Simulation summary

When the (11-20) WMo2CrN4 surface (P-6m2) (7.0 Å thin film) is calculated with PBEsol, the vacuum work function is 4.43 eV.
When a neutral Te-on-W antisite in Ti2WMoTe8 (P-6m2) (48-atom cell) is calculated with OFR2, the DOS within ~0.4 eV of E_F is 0.458 states/eV per atom.
When Mg5Pd6Sn (P2/m) is calculated with r2SCAN+rVV10, the DOS within ~0.4 eV of E_F is 0.367 states/eV per atom.
We ran MACE-MPA-0 (machine-learned potential) on a neutral Ge vacancy (site 2 of 7) in Ge7Si (Pm) (32-atom cell, Si-rich) and found that its E_form is 2.22 eV.